Calculated properties

At the SevenNet-0 (machine-learned potential) level, HfCu2Si2 (space group I4/mmm) shows an average volume per atom of 14.2 A^3/atom.
According to r2SCAN, AlMn$_3$ (space group Fm$\bar{3}$m) (remark: not the ground state; doubtful) has a D(E) averaged from about 0.2 eV below to about 0.2 eV above E$_F$ of 0.500 states/eV per atom, a near-E$_F$ spin polarization of 40.23 % and a largest on-site spin moment of 3.398 μB.